{"compound": "clean Ru(0001) surface", "system": "band of the skeletal bend at C bonded to two C and three Ru (mixed with the Ru-C stretch of CH bonded to two C and Ru; bend of CH bonded to two C and Ru; one mode per cell) at the reacting site after the step C5H5* → C5H4* + H* (earlier: Cp is adsorbed alone), slab model with a cell area of 1.0 nm²", "method": "r2SCAN+rVV10", "remark": "such values missed their lab check in r2SCAN+rVV10; the product may have lower forms", "harmonic wavenumber [cm-1]": 645, "harmonic wavenumber with D in place of H [cm-1]": 515}
{"compound": "cubic InP", "space_group": "F4̄3m, no. 216", "system": "pair made of S incorporated on the P sublattice and Be incorporated on the In sublattice, charge 0, C3v symmetry, local vibrational mode: the 2nd highest of 6", "method": "HSE06 at r2SCAN's lattice", "remark": "may lie within the host's longitudinal optical band", "harmonic wavenumber (64-site cell, one k-point) [cm-1]": 363}
{"compound": "bare silicon (001) surface with a 2×1 reconstruction", "system": "band of the rock of GeH2 bonded to Ge (mixed with the wag of H bonded to Ge and Si; rock of GeH2 bonded to two Ge; one mode per cell) at the reacting site after the step Ge2H6(g) → Ge2H5* + H* (at the two atoms of one dimer (bare Ge and bare Ge)), slab model with a cell area of 2.4 nm²", "method": "rev-vdW-DF2", "remark": "the product may have lower forms", "harmonic wavenumber [cm-1]": 412}
{"compound": "β-Si3N4(0001) with 6.0 NH2 and 6.0 NH per nm²", "system": "band of the Si-N stretch of NH2 bonded to Si (3 modes per cell) at the reacting site after the step N-H* + HfBr4 → N-HfBr3* + HBr, 1.5 nm² cell", "method": "PBEsol", "remark": "such values missed their lab check in r2SCAN+rVV10; the product may have lower forms; less sure, as it couples to atoms that were held", "harmonic wavenumber (intensity-weighted mean) [cm-1]": 828}
{"compound": "zinc-blende GaP", "system": "pair made of O incorporated on the P sublattice and O incorporated on the P sublattice, charge -2, C1 symmetry, local vibrational mode: the 2nd highest of 5, shared by the defect's O and O", "method": "RPBE at r2SCAN's lattice", "remark": "the cell may be too small", "harmonic wavenumber (64-site cell, one k-point) [cm-1]": 489}
{"compound": "bare Ir(111)", "system": "band of the antisymmetric deformation of CH3 bonded to N (the higher in wavenumber of 2 such; 2 modes per cell) at the reacting site after the step SiMe3* → SiMe2* + Me* (earlier: SiMe3(NMe2) dissociates at its bond to NMe2), 1.0 nm² cell", "method": "PBEsol", "remark": "such values missed their lab check in r2SCAN+rVV10; the product may have lower forms", "harmonic wavenumber (intensity-weighted mean) [cm-1]": 1396}
{"compound": "aminated monoclinic-phase HfO₂(001) surface with 3.8 nm⁻² bridging NH₂ plus 3.8 nm⁻² bridging OH", "system": "band of the wag of NH2 bonded to two Hf (mixed with the twist of NH2 bonded to two Hf; 3 modes per cell) at the reacting site before the step N-H* + HfCl4 → N-HfCl3* + HCl, slab model with a cell area of 1.1 nm²", "method": "PBEsol", "remark": "such values missed their lab check in r2SCAN+rVV10", "harmonic wavenumber (intensity-weighted mean) [cm-1]": 682}
{"compound": "monoclinic ZrO₂", "system": "pair made of Si incorporated on the Zr sublattice and Nb incorporated on the Zr sublattice, charge +1, C1 symmetry, local vibrational mode: the 2nd highest of 2, mainly a stretch of O-Si", "method": "r2SCAN", "remark": "its lab check passed, but had no case like this", "harmonic wavenumber [cm-1]": 871, "harmonic wavenumber (³⁰Si in place of ²⁸Si at the defect's Si) [cm-1]": 863, "harmonic wavenumber (¹⁸O in place of ¹⁶O at an O 1.65 Å from the defect's Si) [cm-1]": 842}
{"compound": "bromellite (BeO)", "system": "pair made of a H interstitial defect and a Be vacancy, charge -1, Cs symmetry, local vibrational mode: the highest of 3, mainly a stretch of O-H", "method": "HSE06 at r2SCAN's lattice", "harmonic wavenumber [cm-1]": 3308}
{"compound": "hydroxylated h-La₂O₃(0001) slab carrying 10.0 OH groups per nm²", "system": "band of the bend of OH bonded to Hf and two La (the higher in wavenumber of 2 such; one mode per cell) at the reacting site after the step O-H* + O-HfCl3* → (O)2HfCl2* + HCl (earlier: HfCl4 binds at O-H and loses Cl as HCl), slab model with a cell area of 1.2 nm²", "method": "r2SCAN+rVV10", "remark": "such values missed their lab check in r2SCAN+rVV10; one of several forms of this termination; the product may have lower forms", "harmonic wavenumber [cm-1]": 706, "harmonic wavenumber with D in place of H [cm-1]": 523}
{"compound": "clean Rh(111) surface", "system": "band of the Rh-F stretch of F bonded to Mo and Rh (mixed with the skeletal bend at Mo bonded to five F and three Rh; 2 modes per cell) at the reacting site after the step MoF6 → MoF5* + F*, slab model with a cell area of 1.0 nm²", "method": "PBEsol", "remark": "such values missed their lab check in r2SCAN+rVV10; the product may have lower forms", "harmonic wavenumber (intensity-weighted mean) [cm-1]": 310}
{"compound": "wurtzite AlN", "space_group": "P63mc", "system": "B on Al's site next to Y on Al's site, charge 0, Cs symmetry, local vibrational mode: the 3rd highest of 3, mostly of atoms other than the defect's B, in a phonon gap", "method": "PBEsol at r2SCAN's lattice", "remark": "its lab check passed, but had no case like this", "harmonic wavenumber [cm-1]": 598}